DFT results

Measurements on CaTiO3 (Pnma) find a formation enthalpy of -1660.6 kJ/mol (298 K). DFT (PBEsol) gives cubic CaTiO3 (space group Pm-3m) a formation energy from the elements of -3.20 eV/atom.